Crystal  Space group  Case  Method  Remark  Result
Sn$_{3}$Te$_{10}$V$_{2}$  C2/m, No. 12  -  PBEsol+DMFT  -  largest lasting moment of a d shell in the paramagnet 1.689 μB; largest instantaneous moment of a d shell 2.389 μB; mass enhancement of the quasiparticles 2.308
BaFeLaNbO$_{6}$  I$\bar{4}$, No. 82  -  PBEsol+DMFT  -  largest lasting moment of a d shell in the paramagnet 3.807 μB; largest instantaneous moment of a d shell 3.837 μB
PdSe2  Pa-3  -1% uniaxial strain along [010]  PBEsol+DMFT  -  largest lasting moment of a d shell in the paramagnet 0.076 μB; largest instantaneous moment of a d shell 0.894 μB; mass enhancement of the quasiparticles 1.088
Ba$_{3}$NiO$_{4}$  R$\bar{3}$c, No. 167  -  PBEsol+DMFT  -  largest lasting moment of a d shell in the paramagnet 1.882 μB; largest instantaneous moment of a d shell 1.926 μB
BaFe$_{2}$Si  P6$_{3}$/mmc, No. 194  -  PBEsol+DMFT  -  largest lasting moment of a d shell in the paramagnet 0.872 μB; largest instantaneous moment of a d shell 1.895 μB; mass enhancement of the quasiparticles 2.454
Co$_{4}$P$_{3}$Sr  P4/mmm, No. 123  -  PBEsol+DMFT  -  largest lasting moment of a d shell in the paramagnet 0.078 μB; largest instantaneous moment of a d shell 1.383 μB; mass enhancement of the quasiparticles 1.255
Ni$_{2}$Se$_{3}$  R$\bar{3}$m, No. 166  in the unit cell of Pd$_{2}$Se$_{3}$  PBEsol+DMFT  -  largest lasting moment of a d shell in the paramagnet 0.107 μB; largest instantaneous moment of a d shell 1.092 μB; mass enhancement of the quasiparticles 1.247
MnNi$_{5}$P  P4/mmm, No. 123  -  PBEsol+DMFT  -  largest lasting moment of a d shell in the paramagnet 3.584 μB; largest instantaneous moment of a d shell 3.735 μB
AgFeGa$_{2}$Rh$_{4}$  P4/mmm, No. 123  -  PBEsol+DMFT  -  largest lasting moment of a d shell in the paramagnet 2.993 μB; largest instantaneous moment of a d shell 3.127 μB
As$_{2}$Lu$_{6}$Mn  P$\bar{6}$2m, No. 189  -  PBEsol+DMFT  -  largest lasting moment of a d shell in the paramagnet 0.646 μB; largest instantaneous moment of a d shell 2.306 μB; mass enhancement of the quasiparticles 1.119
Al$_{2}$MnNbPt$_{4}$  P4/mmm, No. 123  -  PBEsol+DMFT  not the ground state  largest lasting moment of a d shell in the paramagnet 3.635 μB; largest instantaneous moment of a d shell 3.768 μB
half-Heusler ErNiSb  F-43m  -  PBEsol+DMFT  -  largest lasting moment of a d shell in the paramagnet 0.012 μB; largest instantaneous moment of a d shell 0.951 μB
Co$_{4}$PtTi  F$\bar{4}$3m, No. 216  -  PBEsol+DMFT  -  largest lasting moment of a d shell in the paramagnet 0.635 μB; largest instantaneous moment of a d shell 1.607 μB; mass enhancement of the quasiparticles 1.930
Hf2Co3NiSi4  P-4m2  -  PBEsol+DMFT  -  largest lasting moment of a d shell in the paramagnet 0.333 μB; largest instantaneous moment of a d shell 1.371 μB; mass enhancement of the quasiparticles 1.348
Fe$_{3}$Pt  Immm, No. 71  -  PBEsol+DMFT  -  largest lasting moment of a d shell in the paramagnet 2.288 μB; largest instantaneous moment of a d shell 2.621 μB
Fe$_{2}$GePY  I4mm, No. 107  -  PBEsol+DMFT  -  largest lasting moment of a d shell in the paramagnet 0.207 μB; largest instantaneous moment of a d shell 1.695 μB; mass enhancement of the quasiparticles 1.310
Rh$_{5}$SbSc  P4/mmm, No. 123  -  PBEsol+DMFT  -  largest lasting moment of a d shell in the paramagnet 0.114 μB; largest instantaneous moment of a d shell 1.249 μB; mass enhancement of the quasiparticles 1.168
CdGe$_{2}$Mn$_{3}$  P6/mmm, No. 191  -  PBEsol+DMFT  -  largest lasting moment of a d shell in the paramagnet 2.428 μB; largest instantaneous moment of a d shell 2.861 μB
CuNa$_{2}$S$_{4}$Sb  Amm2, No. 38  -  PBEsol+DMFT  -  largest lasting moment of a d shell in the paramagnet 0.062 μB; largest instantaneous moment of a d shell 0.421 μB; mass enhancement of the quasiparticles 1.019
F$_{6}$PdTl$_{2}$  P$\bar{3}$m1, No. 164  -  PBEsol+DMFT  -  largest lasting moment of a d shell in the paramagnet 0.037 μB; largest instantaneous moment of a d shell 1.058 μB
CrCu$_{2}$Fe$_{5}$  I4/mmm, No. 139  -  PBEsol+DMFT  -  largest lasting moment of a d shell in the paramagnet 1.223 μB; largest instantaneous moment of a d shell 2.113 μB; mass enhancement of the quasiparticles 2.510
AgCu$_{5}$Ni$_{2}$  C2/m, No. 12  -  PBEsol+DMFT  -  largest lasting moment of a d shell in the paramagnet 0.222 μB; largest instantaneous moment of a d shell 1.006 μB; mass enhancement of the quasiparticles 1.706
BiMnO$_{3}$  Pm$\bar{3}$m, No. 221  -  PBEsol+DMFT  -  largest lasting moment of a d shell in the paramagnet 3.766 μB; largest instantaneous moment of a d shell 3.910 μB
C$_{3}$N$_{2}$Ti$_{3}$V$_{2}$  I4/mmm, No. 139  -  PBEsol+DMFT  -  largest lasting moment of a d shell in the paramagnet 0.180 μB; largest instantaneous moment of a d shell 1.751 μB; mass enhancement of the quasiparticles 1.204